Computed values

## Ni2AuSn4 (space group R-3m), neutral Sn-on-Ni antisite, 28-atom cell, from the pure elements
SevenNet-0 (machine-learned potential) results
energy of formation: 1.67 eV

## Re3SnS4Te4 (space group R3m), neutral Sn-on-Te antisite (next to 2 Re and 1 Sn), 24-atom cell
DFT (LDA) results
DOS near EF (about ±0.4 eV): 0.428 states/eV per atom

## Al2GaAuLa (space group Imm2), (100) slab, 6.5 Å film
DFT (r2SCAN) results
work function φ: 3.89 eV

## SrIrPdGa2 (space group P4/nmm)
TM results
DOS near EF (about ±0.2 eV): 0.508 states/eV per atom

## Cu4AgCo (space group P4mm)
r2SCAN+rVV10 results
DOS near EF (about ±0.4 eV): 0.454 states/eV per atom
spin polarisation in the vicinity of the Fermi level: -36.13 %
largest atomic spin magnetic moment: 1.919 μB

## V2AgNaO4F4 (space group P2/c), Pb substitutional on Ag, 1 in 4
r2SCAN+rVV10 results
total spin moment per cell: 1 μB
largest atomic spin magnetic moment: 0.376 μB

## hcp Sn (space group P63/mmc), (11-20) surface, 11.8 Å film
WC results
remark: doubtful: it includes the strain energy of another functional's geometry
surface energy σ: 0.48 J/m²
experiment: Sn (I41/amd): mean surface energy 0.68 J/m² (solid at melting point)

## MoTa2 (space group I4/mmm), neutral Ta on the Mo site, 27-atom cell
hybrid DFT (HSE06) results
DOS near EF (about ±0.4 eV): 0.821 states/eV per atom

## Ti2ZrHf5N4 (space group P1), B substitutional on N (next to 3 Hf, 2 Ti and 1 Zr), 1 in 12
DFT (r2SCAN) results
DOS near EF (about ±0.4 eV): 0.429 states/eV per atom

## GaIr7 (space group Fm-3m), neutral Ir on the Ga site, 32-atom cell, Ga-rich
DFT (r2SCAN) results
energy of formation: 0.71 eV

## Hf5S2Se6Te2 (space group P3m1)
HSE06+D3(BJ) results
DOS near EF (about ±0.4 eV): 0.129 states/eV per atom

## AuNaI3 (space group C2/m)
DFT (PBEsol) results
direction-averaged hole mass mh (harmonic mean): 0.258 m_e